{"formula": "D022 TaAl3", "sg": "I4/mmm", "case": "Zn substituting for Al (site 1 of 2), 6.67% Zn", "xc": "LAK", "electronic DOS in a window of about ±0.4 eV centered on the Fermi energy [states/eV per atom]": 0.197}
{"formula": "hexagonal TaNbC2", "sg": "P-6m2, hexagonal", "case": "neutral Ta vacancy, 36-atom simulation cell", "xc": "GGA-PBE", "electronic DOS in a window of about ±0.4 eV centered on the Fermi energy [states/eV per atom]": 0.585}
{"formula": "B20 nickel monosilicide", "xc": "LDA", "electronic DOS in a window of about ±0.4 eV centered on the Fermi energy [states/eV per atom]": 0.344}
{"formula": "Ag6InSn", "sg": "P4/mmm", "xc": "GGA-PBEsol", "remark": "doubtful", "electronic DOS in a window of about ±0.4 eV centered on the Fermi energy [states/eV per atom]": 0.260}
{"formula": "trigonal Zr2SeTe3", "sg": "P3m1, trigonal", "case": "neutral Te vacancy (site 3 of 3), 24-atom simulation cell", "xc": "PBE+D3(BJ)", "electronic DOS in a window of about ±0.4 eV centered on the Fermi energy [states/eV per atom]": 0.441}
{"formula": "hexagonal CsVF4", "sg": "P-62m, hexagonal", "xc": "GGA-PBEsol", "electronic DOS in a window of about ±0.4 eV centered on the Fermi energy [states/eV per atom]": 0.476, "spin polarization ratio near the Fermi energy [%]": 100, "largest local magnetic moment (spin contribution) [Bohr magnetons]": 1.451}
{"formula": "tetragonal Li2Fe2PAs", "sg": "P4mm, tetragonal", "case": "substitutional Mg on the Li site (next to 4 As, 4 Fe and 1 P), doped with 6.25% magnesium", "xc": "GGA-PBEsol", "electronic DOS in a window of about ±0.4 eV centered on the Fermi energy [states/eV per atom]": 0.533}
{"formula": "trigonal Pt3S2Se4", "sg": "P-3m1, trigonal", "case": "substitutional Al on the Pt site (next to 6 Se), 1 of 12 replaced", "xc": "GFN1-xTB (tight binding)", "electronic DOS in a window of about ±0.4 eV centered on the Fermi energy [states/eV per atom]": 0.305}
{"formula": "monoclinic Pt2SSe2Te", "sg": "Pm, monoclinic", "xc": "LDA", "electronic DOS in a window of about ±0.4 eV centered on the Fermi energy [states/eV per atom]": 0.292}
{"formula": "cubic titanium(II) hydride", "xc": "GGA-PBE", "electronic DOS in a window of about ±0.4 eV centered on the Fermi energy [states/eV per atom]": 0.472}
{"formula": "rhombohedral ZnSiPAs", "sg": "R3m, rhombohedral", "xc": "LDA", "electronic DOS in a window of about ±0.4 eV centered on the Fermi energy [states/eV per atom]": 0.086}
{"formula": "trigonal NbSnS4", "sg": "P-3m1, trigonal", "case": "substitutional Ga on the Sn site, 1 of 4 replaced", "xc": "LDA", "electronic DOS in a window of about ±0.4 eV centered on the Fermi energy [states/eV per atom]": 0.418}
{"formula": "cubic Co3NiSi8", "sg": "Pm-3m, cubic", "case": "neutral Si vacancy, 24-atom simulation cell", "xc": "LDA", "electronic DOS in a window of about ±0.4 eV centered on the Fermi energy [states/eV per atom]": 0.383}
{"formula": "monoclinic Be2Ge2As3P", "sg": "Pm, monoclinic", "xc": "optB88-vdW", "electronic DOS in a window of about ±0.4 eV centered on the Fermi energy [states/eV per atom]": 0.058}
{"formula": "trigonal ScZr2CN2", "sg": "P3m1, trigonal", "xc": "GGA-PBEsol", "electronic DOS in a window of about ±0.4 eV centered on the Fermi energy [states/eV per atom]": 0.201}
{"formula": "trigonal Ga4N2PAs", "sg": "P3m1, trigonal", "xc": "RPBE", "electronic DOS in a window of about ±0.4 eV centered on the Fermi energy [states/eV per atom]": 0.074}